Formula	Symmetry	Functional	Orientation-averaged shear modulus G [GPa]	Isotropic Young's modulus [GPa]	Effective isotropic Poisson ratio	Elastic stiffness coefficient c$_{11}$ [GPa]	Elastic stiffness coefficient c$_{12}$ [GPa]	Elastic stiffness coefficient c$_{13}$ [GPa]
Re2C	P63/mmc	r²SCAN+D3	289	709	0.228	784	240	215